Simulation summary

DFT (LDA) run on CoNiSi2 (Pmn21), (100) surface, 6.3 Å film finished: electronic DOS in a window of about ±0.2 eV centered on the Fermi energy = 0.511 states/eV per atom
DFT (LDA) run on GeNiPdSi (P2₁/m), (001) slab, 18.0 Å film finished: electronic DOS in a window of about ±0.2 eV centered on the Fermi energy = 0.363 states/eV per atom
optB86b-vdW run on AlB2-type VB2 (P6/mmm) finished: electronic DOS in a window of about ±0.2 eV centered on the Fermi energy = 0.416 states/eV per atom, average band velocity magnitude at EF = 4.801 10⁵ m/s
DFT (LDA) run on Ag, (001) thin film, about 8 Å thick finished: electronic DOS in a window of about ±0.2 eV centered on the Fermi energy = 0.273 states/eV per atom
PBE+D3(BJ) run on S₅Ta₃Te (Cm) finished: electronic DOS in a window of about ±0.2 eV centered on the Fermi energy = 0.341 states/eV per atom
PW91 run on low-temperature Ni₃Sn₂, (001) slab, 4.1 Å film finished: electronic DOS in a window of about ±0.2 eV centered on the Fermi energy = 0.981 states/eV per atom
DFT (PBE) run on Al₃Ni (R-3m) finished: electronic DOS in a window of about ±0.2 eV centered on the Fermi energy = 0.318 states/eV per atom, average band velocity magnitude at EF = 6.608 10⁵ m/s
DFT (r2SCAN) run on B1 NZr, (110) slab, 4.8 Å film finished: electronic DOS in a window of about ±0.2 eV centered on the Fermi energy = 0.620 states/eV per atom
WC run on TiCrO4 (Cmmm), (010) surface, 13.0 Å film finished: electronic DOS in a window of about ±0.2 eV centered on the Fermi energy = 0.293 states/eV per atom, spin polarization near EF = 100 %, largest atomic spin magnetic moment = 2.197 μ_B
DFT (r2SCAN) run on TiNbRu2 (P4/mmm), (110) surface, 6.5 Å film (remark: doubtful) finished: electronic DOS in a window of about ±0.2 eV centered on the Fermi energy = 0.693 states/eV per atom
DFT (PBE) run on GeNi₂Si (P2₁/m) finished: electronic DOS in a window of about ±0.2 eV centered on the Fermi energy = 0.315 states/eV per atom
DFT (PBE) run on Ni3Fe (I4/mmm), (100) surface, 3.5 Å film finished: electronic DOS in a window of about ±0.2 eV centered on the Fermi energy = 1.273 states/eV per atom, spin polarization near EF = -69.44 %, largest atomic spin magnetic moment = 3.012 μ_B
DFT (LDA) run on cubic CZr, (001) slab, 7.1 Å film finished: electronic DOS in a window of about ±0.2 eV centered on the Fermi energy = 0.190 states/eV per atom
DFT (PBE) run on Pt₂Si₃ (P6₃/mmc), (0001) slab, 18.2 Å film finished: electronic DOS in a window of about ±0.2 eV centered on the Fermi energy = 0.317 states/eV per atom
DFT (PBE) run on HfN (P63/mmc), (10-10) surface, 10.8 Å film finished: electronic DOS in a window of about ±0.2 eV centered on the Fermi energy = 0.370 states/eV per atom
DFT (PBEsol) run on WMoGeSi3 (Amm2), (010) surface, 9.1 Å film finished: electronic DOS in a window of about ±0.2 eV centered on the Fermi energy = 0.532 states/eV per atom
DFT (LDA) run on B2 AlNi (Pm-3m), (110) slab, 10.1 Å film finished: electronic DOS in a window of about ±0.2 eV centered on the Fermi energy = 0.493 states/eV per atom
DFT (PBEsol) run on MoTa₂W₂ (Cm), (010) slab, 4.5 Å film finished: electronic DOS in a window of about ±0.2 eV centered on the Fermi energy = 1.161 states/eV per atom
DFT (LDA) run on Mg₃Pd (Pm-3m) finished: electronic DOS in a window of about ±0.2 eV centered on the Fermi energy = 0.316 states/eV per atom
DFT (PBEsol) run on CoFe₂ (Fmmm), (100) slab, 4.2 Å film (remark: doubtful) finished: electronic DOS in a window of about ±0.2 eV centered on the Fermi energy = 1.365 states/eV per atom
DFT (LDA) run on Re₂TaTi (Fm-3m), (110) slab, 6.7 Å film finished: electronic DOS in a window of about ±0.2 eV centered on the Fermi energy = 1.181 states/eV per atom
DFT (PBEsol) run on CuMn₄ (R-3m), (10-11) slab, 6.4 Å film (remark: doubtful) finished: electronic DOS in a window of about ±0.2 eV centered on the Fermi energy = 1.286 states/eV per atom
LDA (VWN) run on Bi3Se4 (R-3m) finished: electronic DOS in a window of about ±0.2 eV centered on the Fermi energy = 0.388 states/eV per atom
RPBE run on B2 RuSi finished: electronic DOS in a window of about ±0.2 eV centered on the Fermi energy = 0.116 states/eV per atom